Calculated properties

Nb4O5 (P42/nmc), +2.4% biaxial strain in the (100) plane
functional: r2SCAN
remark: doubtful: two programs disagree under PBEsol
energy relative to the unstrained structure: 15.87 meV atom⁻¹

RbLi3S2 (C2/m), +0.75% biaxial strain in the (100) plane
functional: r2SCAN
energy relative to the unstrained structure: 0.019 meV atom⁻¹
mean in-plane normal stress in the tension-positive convention: 0.430 GPa

AlAg2 (Pmmn, orthorhombic), (001)-plane biaxial strain: -0.5%
functional: PET-OMat-S (machine-learned potential)
energy relative to the unstrained structure: 0.290 meV atom⁻¹
mean in-plane normal stress in the tension-positive convention: -0.539 GPa

C40 CrSi2 (P6_222, hexagonal), (0001)-plane biaxial strain: -1.5%
functional: WC
energy relative to the unstrained structure: 7.781 meV atom⁻¹
mean in-plane normal stress in the tension-positive convention: -7.131 GPa

CaAs (P-62m, hexagonal), +1% strain applied along the [0001] axis
functional: r2SCAN
energy relative to the unstrained structure: 0.772 meV atom⁻¹
stress along the uniaxial loading direction (positive for tension): 0.960 GPa

Ag2Te2S (C2/m), -3% uniaxial strain along [010]
functional: PET-OMat-S (machine-learned potential)
energy relative to the unstrained structure: 2.354 meV atom⁻¹
stress along the uniaxial loading direction (positive for tension): -0.901 GPa

Al3Rh2Fe (P4/mmm, tetragonal), applied [100]–[001] shear of +1.8%
functional: PET-OMat-S (machine-learned potential)
energy relative to the unstrained structure: 1.507 meV atom⁻¹
stress in shear: 2.079 GPa

V3WO8 (P2/m, monoclinic), applied [010]–[001] shear of +1.2%
functional: PET-OMat-S (machine-learned potential)
remark: doubtful: it relaxed to a cell whose proportions differ from the given one's by over 8%
energy relative to the unstrained structure: 0.479 meV atom⁻¹
stress in shear: 1.200 GPa